Calculated properties

Sc2MgRh3 (space group P4/mmm) by r2SCAN => a-axis resistivity at room temperature 5.7 uOhm cm, c-axis resistivity at room temperature 4.0 uOhm cm
PdPtS2 (space group Pmna) by r2SCAN => rms atomic displacement of palladium per Cartesian direction at 0 K 0.037 angstrom, rms atomic displacement of platinum per Cartesian direction at 0 K 0.031 angstrom, rms atomic displacement of sulfur per Cartesian direction at 0 K 0.043 angstrom
NiPtF$_{6}$ (space group R-3, rhombohedral), 600 K by r2SCAN+U => percentage ratio of third-order to harmonic forces under classical thermal sampling 23, percentage share of four-phonon interactions in the scattering of heat-conducting phonons 14, wave-like tunneling share of κ$_{L}$ in percent 8
CuCrGeS$_{4}$ (space group Imma, orthorhombic), 600 K by r2SCAN => κ$_{L}$ along a 4.3 W/m-K, b-axis lattice thermal conductivity 4.2 W/m-K, κ$_{L}$ along c 4.3 W/m-K
orthorhombic perovskite yttrium cobaltite, 600 K by r2SCAN+U => κ$_{L}$ 5.1 W/m-K, lattice contribution to thermal conductivity in the isotopically pure limit 5.1 W/m-K, lattice thermal conductivity at a grain size of 100 nm 3.9 W/m-K, phonon thermal diffusivity D$_{ph}$ 1.4 mm²/s, constant-volume heat capacity 3.73 MJ/(m³ K), anharmonic phonon line width in % of frequency (heat-capacity-weighted average) 2.7
Sr2HoSbO6 (space group P21/c) by r2SCAN => RMS atomic displacement (Sr, a axis, 298 K) 0.083 angstrom, square root of the b-axis mean-square displacement of Sr at 298 K 0.088 angstrom, root-mean-square displacement of strontium along the c axis at 298 K 0.084 angstrom, RMS atomic displacement (Ho, a axis, 298 K) 0.059 angstrom, square root of the b-axis mean-square displacement of Ho at 298 K 0.059 angstrom, root-mean-square displacement of holmium along the c axis at 298 K 0.060 angstrom
NiPt$_{5}$ (space group Cmmm, orthorhombic) by r2SCAN => vibrational free energy at 50 K 23 meV atom⁻¹, vibrational free energy at 100 K 18 meV atom⁻¹, vibrational free energy at 200 K -6 meV atom⁻¹, vibrational free energy at 298 K -42 meV atom⁻¹, vibrational free energy at 600 K -195 meV atom⁻¹, vibrational free energy at 1000 K -458 meV atom⁻¹
BaLaMnSnO6 (space group Cm) by HSE06 => clamped-ion dielectric permittivity ε(∞) 4.66, n 2.16, optical birefringence 0.119, reflectivity below the band gap 0.134, electronic polarisability 17.5 Å³ per formula unit
Er2SiO4S (space group Cmce) by r2SCAN => rms atomic displacement of erbium per Cartesian direction at 298 K 0.067 angstrom, rms atomic displacement of silicon per Cartesian direction at 298 K 0.059 angstrom, rms atomic displacement of oxygen per Cartesian direction at 298 K 0.080 angstrom, rms atomic displacement of sulfur per Cartesian direction at 298 K 0.077 angstrom
Ca3HfZr2N6 (space group C2/m), electrons by r2SCAN + SOC (remark: The undoped crystal's own electrons and holes change the coefficient by 10 μV/K or more up to 10¹⁸ per cm³ at 900 K, and the second set's often at heavier doping and lower temperature too. Those values hang on the gap, and on giving electrons and holes the same relaxation time. r2SCAN usually makes a gap too narrow. HSE06 gives these bands a gap of 1.38 eV) => maximum S²σ/τ at room temperature 10 ×10¹⁰ W/(m K² s), maximum S²σ/τ at 600 K 28 ×10¹⁰ W/(m K² s), maximum S²σ/τ at 900 K 51 ×10¹⁰ W/(m K² s)
HfNiAu (space group I4mm, tetragonal) by r2SCAN => maximum phonon energy 24 meV
Zr$_{2}$Ru$_{3}$Sb$_{2}$ (space group R3m, rhombohedral), 300 K by r2SCAN => frequency at 50% cumulative lattice thermal conductivity for 100 nm grains 102 cm^-1, frequency at 90% cumulative lattice thermal conductivity for 100 nm grains 178 cm^-1